WMoS4 in R3m ((0001) biaxial strain, ε∥ = +2.4%, ε⊥ = 0) was studied in MACE-MPA-0+D3(BJ) (machine-learned potential), where its E_strain equals 20.45 meV per atom and its mean in-plane stress (negative in compression) equals 7.282 GPa.
Within PET-OMat-S+D3(BJ) (machine-learned potential), Na4Ag4SeSTe2 in I4mm (+3.6% biaxial strain in the (001) plane) is found to have a volume per atom of 23 Å³/atom.
TiWO5 in Amm2 ((010) biaxial strain, ε∥ = +2.4%, ε⊥ = 0) was studied in DFT (r2SCAN) (remark: doubtful), where its density of states N(E) averaged over approximately EF ± 0.2 eV equals 0.051 states/eV per atom.
Pb3S2Se in I4/mmm (-1% biaxial strain in the (001) plane) was studied in DFT (PBEsol), where its lattice parameter a equals 4.183 angstrom, its c lattice constant equals 17.94 angstrom, its D_calc equals 8.091 g/cm³, its nearest-neighbor distance averaged over all atoms equals 2.943 angstrom, its shortest Se–neighbor distance in the first coordination shell equals 2.958 angstrom and its maximum first-shell Se–neighbour separation r_max equals 3.047 angstrom.